Calculated properties

| Compound | Symmetry | Theory | Result |
|---|---|---|---|
| LiY3 | P63/mmc | DFT (PBEsol) | crystal density 3.970 g cm⁻³; average nearest-neighbor distance ⟨d<sub>NN</sub>⟩ 3.385 Å; unit cell dimension a 6.941 Å; lattice parameter c 5.486 Å; average distance between Li and its 12 nearest neighbours 3.428 Å; average distance between Y and its 12 nearest neighbours 3.436 Å |
| HfTi2S3Se3 | Cm | HSE06+D3 | crystal density 5.118 g cm⁻³; average nearest-neighbor distance ⟨d<sub>NN</sub>⟩ 2.467 Å; unit cell dimension a 18.35 Å; lattice constant b 3.540 Å; lattice parameter c 6.065 Å; conventional unit cell angle β 90.11 degrees |